## Ni3Mo4O15 (space group Cc)
r²SCAN+U+rVV10 results
volume: 10.7 Å³ per atom